Computed values

Al2 C1 Sr4 in I4₁/amd | r2SCAN | volume per atom: 31.2 Å^3/atom
tungsten digermanide in Pnma | SCAN | volume per atom: 15.4 Å^3/atom
RuPt3 in P4/nmm, at 5 GPa | r2SCAN | volume per atom: 14.6 Å^3/atom
Ca3ScNSb2 in Immm, -0.5% uniaxial strain along [010] | HSE06 | volume per atom: 24.2 Å^3/atom
ordered Ta₀.₅Nb₀.₅Rh₃ in P4/mmm, (001) biaxial strain, ε = -1.5% | PET-OMAD-S (machine-learned potential) | volume per atom: 14.0 Å^3/atom
InB2P3 in P63/m | rVV10 | volume per atom: 19.7 Å^3/atom
Ba2 H1 O3 Ti1 in Immm | HSE06 | volume per atom: 15.2 Å^3/atom
Ag2 Al1 Ba1 in Cmcm | BEEF-vdW | volume per atom: 26.9 Å^3/atom
Co1 Fe6 Ni1 in Cmmm | r2SCAN | volume per atom: 11.5 Å^3/atom
Bi1 La4 Mg4 O2 Sb3 in Amm2 | HSE06 | volume per atom: 23.5 Å^3/atom
Ag1 F3 Li2 in P3̄m1, external pressure of 6 GPa | AM05 | volume per atom: 9.5 Å^3/atom
C1 In1 Sc2 Sn1 in P4/mmm | PET-OMAD-S (machine-learned potential) | volume per atom: 18.5 Å^3/atom
In5 N1 Sb4 in R3m | AM05 | volume per atom: 30.9 Å^3/atom
Au15AgSn4 in P4/mmm | HISS | volume per atom: 18.6 Å^3/atom
O8 Sb1 Ti3 Zn2 in R3̄m, (101̄0) biaxial strain, ε = +2% | HSE06 | volume per atom: 11.6 Å^3/atom
Ag1 Au1 Ni8 in P2/m | PBEsol | volume per atom: 11.9 Å^3/atom